With r²SCAN, we obtain for the (102) Mg₁₂Ni₅Ti₂O₂₁ surface (#5) a surface energy of 1.06 J/m².

Calculations on the (101̄3) MgRh₂Ga surface (#194) with r²SCAN yield a surface energy of 1.48 J/m².

With r2SCAN+rVV10, we obtain for the (100) surface of Sc3RuBr4 (P21/m) a surface energy of 0.11 J/m².

Calculations on the (230) CaIn₂SnN₄ surface (#31) with r2SCAN+rVV10 yield a surface energy of 1.50 J/m².

With r²SCAN, we obtain for the (110) FeBeSi surface (#107) (without spin polarization) a surface energy of 2.22 J/m².

Calculations on the (130) CsDyZnSe₃ surface (#63) with r2SCAN+rVV10 yield a surface energy of 0.43 J/m².

Calculations on the (001) surface of SrLaAlTiO6 (P4bm) with r²SCAN (remark: may be polar) yield a surface energy of 1.60 J/m².

With r²SCAN, we obtain for the (331) CaF2-type platinum dialuminide surface a surface energy of 1.49 J/m².

With r²SCAN, we obtain for the (001) KNaLa₂V₂O₈ surface (#129) a surface energy of 0.18 J/m².

Calculations on the (201̄) As₂SeS₂ surface (#12) with r2SCAN+rVV10 yield a surface energy of 0.30 J/m².

With r²SCAN, we obtain for the (112̄0) NiCu₄Ge surface (#164) (without spin polarization) a surface energy of 1.43 J/m².

Calculations on the (110) LaW₄B₄ surface (#86) (alternative termination) with r²SCAN yield a surface energy of 1.91 J/m².

With r²SCAN, we obtain for the (001) Li₇Ag₃₂AuF₄₀ surface (#1) (remark: may be polar) a surface energy of 0.37 J/m².

With r²SCAN, we obtain for the (101̄1) ScGa₃ surface (#194) (remark: perhaps lowered by a distortion) a surface energy of 0.93 J/m².

Calculations on the (116) chalcopyrite BeSiAs₂ surface with r²SCAN yield a surface energy of 1.14 J/m².

With r2SCAN+rVV10, we obtain for the (21-31) surface of Ni6P2S (P-62m) (no spin) a surface energy of 0.97 J/m².

With r²SCAN, we obtain for the (311) surface of HfGe53 (F-43m) (remark: may be polar) a surface energy of 1.15 J/m².

Calculations on the (12-3) surface of TlCuZn12S14 (P1) with r²SCAN yield a surface energy of 0.54 J/m².

With r²SCAN, we obtain for the (110) Zr₂Au₃Al₄ surface (#64) a surface energy of 1.62 J/m².

With r²SCAN, we obtain for the (211) Dy₃SbO₆ surface (#199) a surface energy of 1.10 J/m².

With r2SCAN+rVV10, we obtain for the (310) SrCaBe₂O₄ surface (#82) a surface energy of 0.81 J/m².

Calculations on the (001) surface of ZrSi (Pnma) with r²SCAN yield a surface energy of 1.94 J/m².

With r2SCAN+U+rVV10, we obtain for the (011̄1) titanium oxynitrate surface (#144) (remark: perhaps lowered by a distortion) a surface energy of 0.47 J/m².

Calculations on the (111) RhCuGa₂ surface (#67) with r2SCAN+rVV10 yield a surface energy of 1.62 J/m².

With r²SCAN, we obtain for the (110) surface of Cu3POSe3 (Cm) (remark: may be polar) a surface energy of 0.38 J/m².

With r2SCAN+rVV10, we obtain for the (110) LiZn₁₀GaGe₈Se₁₆S₁₂ surface (#5) a surface energy of 0.61 J/m².

With r2SCAN+rVV10, we obtain for the (011̄2) TlCu₃O₂ surface (#164) a surface energy of 0.45 J/m².

Calculations on the (001) Ag₂₃PbHgO₄(PO₄)₇ surface (#1) with r²SCAN (remark: perhaps lowered by a distortion) yield a surface energy of 0.53 J/m².

With r²SCAN, we obtain for the (112) Th₂MoN₃ surface (#71) a surface energy of 1.61 J/m².

Calculations on the (202̄1) Hf₂AlC MAX phase surface (#194) with r²SCAN yield a surface energy of 2.09 J/m².

With r²SCAN, we obtain for the (001) V₃Be₂Si surface (#63) a surface energy of 2.85 J/m².

With r2SCAN+rVV10, we obtain for the (0001) dizirconium carbide surface (#164) a surface energy of 1.57 J/m².